Simulation summary

[DFT (PBEsol)] GaIr2Mg [P4/mmm, No. 123], -0.75% biaxial strain in the (100) plane (remark: without LO-TO splitting): highest optical phonon frequency at Γ = 369 cm⁻¹
[PBEsol+DMFT] YPd2P2 [P4/mmm]: maximum long-time d-shell magnetic moment in the paramagnetic phase = 0.024 Bohr magnetons, max. instantaneous d moment = 0.732 Bohr magnetons, quasiparticle mass enhancement = 1.016
[hybrid DFT (HSE06)] FNa3Te [Pm-3m, No. 221], at 2 GPa: computed minimum direct band gap = 3.777 eV
[DFT (LDA)] CaGe [Cmcm, No. 63], +3% biaxial strain in the (001) plane: cell volume per atom = 24.6 Å^3/atom